First-principles data

## TaNO (space group C2/m), (001) surface, 12.8 Å film
r²SCAN results
specific surface energy: 1.2 J m-2

## Au8Rh(100) surface (space group I4/mmm), 8.6 Å film
r²SCAN results
specific surface energy: 1.2 J m-2

## ordered NaBr0.2I0.8(110) surface (space group I4/mmm), 12.7 Å film
PET-MAD-S 1.6 (machine-learned potential) results
specific surface energy: 0.1 J m-2

## Zn5AuNi6(001) surface (space group P2/m), 12.5 Å film
PBEsol results
remark: doubtful: the cells may differ in a second way, such as a distortion that only some of them made, so their differences needn't come from the stated change
specific surface energy: 1.8 J m-2